First-principles data

MgZnTe2 [Pna21], (010) surface, 4.4 Å film
functional: PBEsol+D3(BJ)
calculated minimum direct band gap: 3.161 eV

In<sub>8</sub>Au<sub>2</sub>Ir<sub>2</sub>Ca<sub>3</sub>Sr [Cm, #8]
functional: hybrid DFT (HSE06)
average DOS within approximately ±0.4 eV of the Fermi level: 0.374 states/eV per atom
excess enthalpy over a mechanical mixture of Amm2 Sr<sub>2</sub>IrAuIn<sub>4</sub> and Amm2 Ca<sub>2</sub>IrAuIn<sub>4</sub>: -0.597 meV atom⁻¹

LiCsTeCl<sub>6</sub> [P312, #149], neutral interstitial Cl, supercell size: 27 atoms
functional: LAK
remark: doubtful: the cell, or its vacuum, may be too small for this result
total magnetic moment per cell: 0.333 μB
largest local magnetic moment (spin contribution): 0.171 μB

Ni<sub>4</sub>CaBaGe<sub>2</sub> [P-6m2, #187], Pt substituting for Ni (6-fold site), substitution level 1/16
functional: DFT (PBEsol)
substitutional energy: -0.54 eV

AuNi<sub>8</sub> [I4/mmm, #139]
functional: DFT (r2SCAN)
average DOS within approximately ±0.4 eV of the Fermi level: 1.182 states/eV per atom
spin polarisation near the Fermi level: -75.61 %
largest local magnetic moment (spin contribution): 0.822 μB

Sr2ZnO2I2 [I4/mmm], sheet, 2 layers
functional: EV93
CBM effective mass: 0.39 m_0

Li2O [Fm-3m], (110) surface, 4.9 Å film
functional: vdW-DF3-opt1
electron affinity χ: 1.94 eV

Hf5ZrRu6 [Cmmm], (010) surface, 13.6 Å film
functional: optB88-vdW
remark: doubtful: it includes the strain energy of another functional's geometry
specific surface energy: 2.48 J/m2

BiCuSr [Cmcm, #63]
functional: hybrid DFT (HSE06)
atomic volume: 27.9 A^3/atom

(110) NiIr<sub>4</sub>Y<sub>5</sub> surface [P4/mmm, #123], 9.4 Å thick film
functional: DFT (r2SCAN)
average DOS within approximately ±0.2 eV of the Fermi level: 0.552 states/eV per atom

Ni<sub>2</sub>BaP<sub>2</sub>O<sub>8</sub> [R-3, #148], Si substituting for P, substitution level 1/8
functional: DFT (PBEsol)
remark: not the ground state; doubtful
substitutional energy: 0.22 eV

BaSrMgS2I2 [I4mm]
functional: DFT (LDA)
CBM effective mass: 0.44 m_0

B₂Cd₅O₁₄P₂Zn [P1]
functional: SevenNet-l3i5 (machine-learned potential)
enthalpy of formation: -1.80 eV atom⁻¹

Sr2Ca2MgZn3 [Fmmm]
functional: DFT (PBEsol)
average DOS within approximately ±0.4 eV of the Fermi level: 0.762 states/eV per atom
excess enthalpy over a mechanical mixture of I4/mmm Sr<sub>4</sub>MgZn<sub>3</sub> and I4/mmm Ca<sub>4</sub>MgZn<sub>3</sub>: 10.81 meV atom⁻¹

Cd<sub>4</sub>Se<sub>3</sub>Te [P3m1, #156], Bi substituting for Se (site 1 of 6), substitution level 1/18
functional: DSH
remark: doubtful: a hybrid seldom loses a moment, so this one has probably kept a false state from its start
calculated maximum gap around the Fermi energy: 0.788 eV
calculated energy gap between occupied and unoccupied states: 0.000 eV
total magnetic moment per cell: 0.000 μB
largest local magnetic moment (spin contribution): 0.000 μB

LaSi, (001) surface slab, ~12 Å thick, outermost La replaced by Y
functional: DFT (r2SCAN)
WF: 3.71 eV

Zn<sub>2</sub>Pt<sub>9</sub>Hf [P4/mmm, #123]
functional: DFT (r2SCAN)
cell parameter a: 3.943 angstrom
cell parameter along the c axis: 11.73 angstrom

In<sub>3</sub>AlGaBP<sub>6</sub> [Cm, #8]
functional: PET-MAD-S 1.6+D3(BJ) (machine-learned potential)
G<sub>VRH</sub>: 42.15 GPa
Young's modulus (Voigt–Reuss–Hill average): 107.7 GPa
largest normal-mode wavenumber at the simulation cell's Brillouin-zone center: 662.9 cm-1
Poisson's ratio (Hill): 0.278
empirically predicted hardness H<sub>V</sub>: 6.365 GPa
v<sub>L</sub> (polycrystal): 5.698 km s⁻¹

BSi<sub>2</sub>P [I-42d, #122]
functional: DFT (r2SCAN)
enthalpy of formation: -0.20 eV atom⁻¹

(11-20) Zn<sub>3</sub>BeS<sub>2</sub>Se<sub>2</sub> surface [R3m, #160], 9.5 Å thick film
functional: r2SCAN+D3(BJ)-ATM
specific surface energy: 0.59 J/m2

InSbTe<sub>2</sub>, As substituting for Te (5-fold site) in a sheet, substitution level 1/16
functional: DFT (PBEsol)
average DOS within approximately ±0.4 eV of the Fermi level: 0.331 states/eV per atom

KSO<sub>4</sub> [P-1, #2], neutral vacancy on the K sublattice, 24-atom cell, μ<sub>i</sub> = μ<sub>i</sub>(pure element)
functional: SCAN+rVV10
formation enthalpy: 6.24 eV

Zn<sub>4</sub>Ag<sub>4</sub>Au<sub>5</sub> [I4/m, #87]
functional: DFT (PBEsol)
atomic volume: 15.9 A^3/atom

CoTa<sub>2</sub> [I4/mcm, #140], Sb substituting for Ta, substitution level 1/16
functional: DFT (r2SCAN)
average DOS within approximately ±0.4 eV of the Fermi level: 0.881 states/eV per atom